[r2SCAN+rVV10] tetragonal Tl2MnCrCl6 (I4/mmm): ρ = 4.95 g/cm3, cohesive energy per atom = 3.41 eV/atom
[r2SCAN+rVV10] orthorhombic CsCu2Cl3 (Cmcm): ρ = 4.15 g/cm3, cohesive energy per atom = 3.37 eV/atom
[r2SCAN+rVV10] rhombohedral NaBiTc2O6 (R3): ρ = 7.33 g/cm3, energy relative to the most stable decomposition products = 17 meV atom⁻¹, cohesive energy per atom = 5.06 eV/atom
[r2SCAN+rVV10] hexagonal Na6BiH2Br (P6_3/mmc): ρ = 3.37 g/cm3, energy relative to the most stable decomposition products = 40 meV atom⁻¹, cohesive energy per atom = 2.19 eV/atom
[r2SCAN+rVV10] Lu4O5Se (P-3m1): ρ = 10.05 g/cm3, cohesive energy per atom = 7.14 eV/atom
[r2SCAN+U] monoclinic CrWF6 (C2/m): ρ = 5.21 g/cm3, energy relative to the most stable decomposition products = 14 meV atom⁻¹
[r2SCAN+U] CoCrF5 (C2/c): ρ = 4.07 g/cm3, energy relative to the most stable decomposition products = 55 meV atom⁻¹
[r2SCAN+rVV10] CeZnPN (R-3m): ρ = 6.11 g/cm3, cohesive energy per atom = 4.79 eV/atom
[DFT (r2SCAN)] TlGa(SO4)2 (P321): ρ = 4.44 g/cm3, energy relative to the most stable decomposition products = 46 meV atom⁻¹, cohesive energy per atom = 4.32 eV/atom
[DFT (r2SCAN)] hexagonal Mn2PdBi2 (P6_3mc): ρ = 9.19 g/cm3, energy relative to the most stable decomposition products = 56 meV atom⁻¹, cohesive energy per atom = 3.20 eV/atom, electronic DOS g(E_F) = 0.27 per eV per atom
[DFT (PBE)] Li2TlS2 (I4/mmm): ρ = 4.73 g/cm3, energy relative to the most stable decomposition products = 206 meV atom⁻¹, cohesive energy per atom = 2.98 eV/atom, electronic DOS g(E_F) = 0.68 per eV per atom
[r2SCAN+rVV10] trigonal Zn(OH)F (P3m1): ρ = 4.45 g/cm3, energy relative to the most stable decomposition products = 41 meV atom⁻¹, cohesive energy per atom = 3.75 eV/atom